Calculated properties

Within r²SCAN, BAl3N2As2 (space group Cm, monoclinic) is found to have a density ρ of 4.009 g/cm3, a ⟨dNN⟩ of 1.888 Å, a lattice constant a of 12.48 Å, a lattice parameter b of 3.412 Å, a c-axis lattice parameter of 5.893 Å and an interaxial angle β in the conventional cell of 117.1 degrees.
SiGe (space group Imm2, orthorhombic) was studied in r²SCAN, where its density ρ equals 3.920 g/cm3, its ⟨dNN⟩ equals 2.375 Å, its lattice constant a equals 3.909 Å, its lattice parameter b equals 12.92 Å, its c-axis lattice parameter equals 6.760 Å and its average nearest-neighbor distance at the 4-coordinate Si site equals 2.387 Å.
Ba2CaV2O8 (space group R-3m, rhombohedral) was studied in HSE, where its density ρ equals 4.612 g/cm3, its ⟨dNN⟩ equals 1.876 Å, its lattice constant a equals 5.732 Å, its c-axis lattice parameter equals 20.67 Å and its average nearest-neighbor distance at the 6-coordinate Ca site equals 2.570 Å.
IrAgCu2 (space group P2/m) was studied in r²SCAN, where its density ρ equals 12.91 g/cm3, its ⟨dNN⟩ equals 2.644 Å, its lattice constant a equals 4.600 Å, its lattice parameter b equals 2.644 Å, its c-axis lattice parameter equals 4.864 Å and its interaxial angle β in the conventional cell equals 111.7 degrees.
Within r²SCAN, BaBi2B2O7 (space group R32) is found to have a density ρ of 6.573 g/cm3, a ⟨dNN⟩ of 1.687 Å, a lattice constant a of 5.150 Å, a c-axis lattice parameter of 22.73 Å and a mean nearest-neighbour (NN) distance of bismuth for a coordination number of 3 of 2.073 Å.
Within r²SCAN, cubic perovskite BaMoO3 (+1% [001] uniaxial strain) is found to have a density ρ of 7.070 g/cm3, a ⟨dNN⟩ of 2.184 Å, a minimum distance from Ba to its nearest neighbors of 2.846 Å, a distance from Ba to its farthest first-shell neighbor of 2.865 Å and a mean transverse normal strain of -0.353 %. In experiments on unstrained BaMoO3 (cubic perovskite, Pm-3m), the density is 7.08 g/cm³ (theoretical density).
Sr3CaTa2O9 (space group P-3m1, trigonal) was studied in r²SCAN, where its density ρ equals 6.379 g/cm3, its ⟨dNN⟩ equals 2.145 Å, its lattice constant a equals 5.792 Å, its c-axis lattice parameter equals 7.247 Å and its mean nearest-neighbour (NN) distance of strontium for a coordination number of 12 equals 2.919 Å.
Within GGA-PBEsol, MnInSn (space group Pmmm, orthorhombic) is found to have a density ρ of 7.757 g/cm3, a ⟨dNN⟩ of 2.721 Å, a lattice constant a of 4.587 Å, a lattice parameter b of 4.594 Å, a c-axis lattice parameter of 5.860 Å and an average nearest-neighbor distance at the 6-coordinate Sn site of 2.792 Å.
CdHgZn3S3Te2 (space group Cm, monoclinic) was studied in HSE, where its density ρ equals 5.623 g/cm3, its ⟨dNN⟩ equals 2.458 Å, its lattice constant a equals 13.76 Å, its lattice parameter b equals 4.162 Å, its c-axis lattice parameter equals 10.20 Å and its interaxial angle β in the conventional cell equals 119.5 degrees.
Within r²SCAN, IrAg2Cu3 (space group P2/m, monoclinic) is found to have a density ρ of 11.98 g/cm3, a ⟨dNN⟩ of 2.572 Å, a lattice constant a of 4.507 Å, a lattice parameter b of 2.733 Å, a c-axis lattice parameter of 6.792 Å and an interaxial angle β in the conventional cell of 97.58 degrees.
Within r²SCAN, Al2CO (space group I-42d) is found to have a density ρ of 3.054 g/cm3, a ⟨dNN⟩ of 1.922 Å, a lattice constant a of 4.409 Å, a c-axis lattice parameter of 9.173 Å and a shortest Al–X distance (X any atom) of 1.909 Å. Measurements on Al2CO (wurtzite, P63mc) find a density of 3.09 g/cm³ (X-ray density).
Mg2HgZn2O5 (space group R3m, rhombohedral) was studied in r²SCAN, where its density ρ equals 5.990 g/cm3, its ⟨dNN⟩ equals 1.983 Å, its lattice constant a equals 3.266 Å, its c-axis lattice parameter equals 41.42 Å and its average nearest-neighbor distance at the 4-coordinate Hg site equals 2.240 Å.
Within HSE, Sr3CaSO3 (space group Pm-3m) is found to have a density ρ of 4.065 g/cm3, a ⟨dNN⟩ of 2.694 Å, a lattice constant a of 5.388 Å, a mean nearest-neighbour (NN) distance of oxygen for a coordination number of 6 of 2.694 Å and a mean nearest-neighbour (NN) distance of sulfur for a coordination number of 6 of 2.694 Å.
Within r²SCAN, BaTlSe6I (space group P-6m2, hexagonal) is found to have a density ρ of 4.754 g/cm3, a ⟨dNN⟩ of 2.709 Å, a lattice constant a of 6.630 Å, a c-axis lattice parameter of 8.648 Å and an average distance from the Se site to its first coordination shell of 2.235 Å.
Within HSE, CaMnTe2O8 (space group C2/m) is found to have a density ρ of 4.684 g/cm3, a ⟨dNN⟩ of 1.896 Å, a lattice constant a of 8.164 Å, a lattice parameter b of 6.135 Å, a c-axis lattice parameter of 6.788 Å and an interaxial angle β in the conventional cell of 94.16 degrees.
Within r²SCAN, RaPbSeO6 (space group P312, trigonal) is found to have a density ρ of 6.911 g/cm3, a ⟨dNN⟩ of 1.964 Å, a lattice constant a of 5.360 Å, a c-axis lattice parameter of 5.873 Å and an average nearest-neighbor distance at the 6-coordinate Se site of 1.819 Å.